First-principles data

Task: estimate the RPBE//rev-vdW-DF2 result for CO-covered Ru(0001) (1.02 nm² cell).
Answer: average adsorption energy per adsorbate at a coverage of 12.8 nm⁻² (negative if bound) -1.13 eV and average adsorption energy per adsorbate at a coverage of 15.7 nm⁻² (negative if bound) -0.73 eV

Q: What does r²SCAN+rVV10//rev-vdW-DF2 give for NH$_3$-covered Mo(321) (1.11 nm² cell) (remark: at best metastable in rev-vdW-DF2)?
A: The average adsorption energy per adsorbate at a coverage of 9.0 nm⁻² (negative if bound) is -0.72 eV.